Computed values

Compound	Case	Method	Remark	Log10 of the desorption rate constant in s⁻¹ (200 °C)	Log10 of the desorption rate constant in s⁻¹ (300 °C)	Log10 of the desorption rate constant in s⁻¹ (400 °C)
Al(dmap)(CH3)2 adsorbed on Al/Cu-terminated η2-CuAl(001) (axes b < c < a)	dmap: 1-dimethylamino-2-propoxide	detailed balance with unit sticking on optB88-vdW//rev-vdW-DF2	the same calculation in rev-vdW-DF2 missed its lab check on binding energies	-1.0	2.5	5.0
adsorbed SiBr3N(CH3)2 on the Mo–Si-terminated t-MoSi2(110) surface (t = tetragonal)	-	detailed balance with unit sticking on optB88-vdW//rev-vdW-DF2	the same calculation in rev-vdW-DF2 missed its lab check on binding energies; an adsorbate has partly split	-6.7	-2.5	0.4
SiH3N(CH3)2 adsorbate on the Co/Si-terminated CoSi2(110) facet	-	detailed balance with unit sticking on rev-vdW-DF2	this method missed its lab check on binding energies; an adsorbed state has a lower form, perhaps behind a barrier	9.0	10.5	11.5
surface-bound Al(C2H5)F2 on aluminum-terminated NiAl(100)	-	detailed balance with unit sticking on optB88-vdW//rev-vdW-DF2	the same calculation in rev-vdW-DF2 missed its lab check on binding energies	-9.7	-4.9	-1.6